{"formula": "Si-ended X1 oxyorthosilicate-type lanthanum oxyorthosilicate (010) covered by ruthenium(0001)", "xc": "r2SCAN+rVV10", "film–substrate separation [Å]": 2.02}
{"formula": "Cu3Au(111) on LaAlO3(10−14) (rhombohedral perovskite structure)", "xc": "r2SCAN+rVV10", "film–substrate separation [Å]": 1.99}
{"formula": "fluorite-type calcium fluoride (111) covered by silver(001)", "xc": "r2SCAN+rVV10", "film–substrate separation [Å]": 2.65}
{"formula": "rutile-type tin dioxide (110) covered by iridium(001)", "xc": "r2SCAN+rVV10", "film–substrate separation [Å]": 1.59}
{"formula": "BaO-ended cubic perovskite-type barium zirconate (001) covered by Pt3Sn(111)", "xc": "r2SCAN+rVV10", "film–substrate separation [Å]": 2.73}
{"formula": "SrO-ended cubic perovskite-type strontium titanate (001) covered by palladium(111)", "xc": "r2SCAN+rVV10", "film–substrate separation [Å]": 2.49}
{"formula": "rock salt-type strontium oxide (001) covered by niobium(110)", "xc": "r2SCAN+rVV10", "film–substrate separation [Å]": 2.45}
{"formula": "Au(111) on NaCl(001) (rock salt structure)", "xc": "r2SCAN+rVV10", "film–substrate separation [Å]": 3.18}
{"formula": "wurtzite-type beryllium oxide (10−10) covered by magnesium(0001)", "xc": "r2SCAN+rVV10", "film–substrate separation [Å]": 2.62}
{"formula": "Ni(111) on CaWO4(001) (scheelite structure)", "xc": "r2SCAN+rVV10", "film–substrate separation [Å]": 1.70}
{"formula": "Na(110) on Sc2O3(110) (bixbyite structure)", "xc": "r2SCAN+rVV10", "film–substrate separation [Å]": 2.15}
{"formula": "Os(0001) on CaWO4(112) (scheelite structure)", "xc": "r2SCAN+rVV10", "film–substrate separation [Å]": 1.92}
{"formula": "rock salt-type magnesium oxide (001) covered by titanium(0001)", "xc": "r2SCAN+rVV10", "film–substrate separation [Å]": 2.18}
{"formula": "matlockite-type lanthanum oxychloride (001) covered by scandium(0001)", "xc": "r2SCAN+rVV10", "film–substrate separation [Å]": 2.07}
{"formula": "orthorhombic perovskite-type sodium tantalate (120) covered by ruthenium(0001)", "xc": "r2SCAN+rVV10", "film–substrate separation [Å]": 1.50}
{"formula": "Si-ended X1 oxyorthosilicate-type lanthanum oxyorthosilicate (010) covered by osmium(0001)", "xc": "r2SCAN+rVV10", "film–substrate separation [Å]": 2.07}
{"formula": "Pt(111) on MgTiO3(0001) (ilmenite structure)", "xc": "r2SCAN+rVV10", "film–substrate separation [Å]": 2.30}
{"formula": "titanium dioxide (101) (rutile type) covered by CuPd(110)", "xc": "r2SCAN+rVV10", "film–substrate separation [Å]": 1.95}
{"formula": "In(101) on CeO2(111) (fluorite structure)", "xc": "r2SCAN+rVV10", "film–substrate separation [Å]": 2.37}
{"formula": "NiAl(110) on Hf-ended SrHfO3(101) (orthorhombic perovskite structure)", "xc": "r2SCAN+rVV10", "film–substrate separation [Å]": 2.09}
{"formula": "Pt(001) on La-ended La2SiO5(010) (X1 oxyorthosilicate structure)", "xc": "r2SCAN+rVV10", "film–substrate separation [Å]": 2.13}
{"formula": "matlockite-type bismuth oxychloride (001) covered by iron(110)", "xc": "r2SCAN+rVV10", "film–substrate separation [Å]": 2.19}
{"formula": "Os(0001) on Zr-ended CaZrO3(010) (orthorhombic perovskite structure)", "xc": "r2SCAN+rVV10", "film–substrate separation [Å]": 2.15}
{"formula": "orthorhombic perovskite-type lanthanum gallate (120) covered by silver(111)", "xc": "r2SCAN+rVV10", "film–substrate separation [Å]": 2.00}
{"formula": "Pt(001) on KCl(110) (rock salt structure)", "xc": "r2SCAN+rVV10", "film–substrate separation [Å]": 2.53}
{"formula": "Sr-ended orthorhombic perovskite-type strontium zirconate (101) covered by molybdenum(110)", "xc": "r2SCAN+rVV10", "film–substrate separation [Å]": 2.42}
{"formula": "hafnium oxide (001) (baddeleyite type) covered by nickel(111)", "xc": "r2SCAN+rVV10", "film–substrate separation [Å]": 1.43}
{"formula": "A-type sesquioxide-type lanthanum oxide (0001) covered by platinum(001)", "xc": "r2SCAN+rVV10", "film–substrate separation [Å]": 1.97}
{"formula": "zirconia(210) (polar orthorhombic hafnia type) covered by molybdenum(110)", "xc": "r2SCAN+rVV10", "film–substrate separation [Å]": 1.89}
{"formula": "rhombohedral trifluoride-type aluminum fluoride (01−12) covered by nickel(001)", "xc": "r2SCAN+rVV10", "film–substrate separation [Å]": 1.77}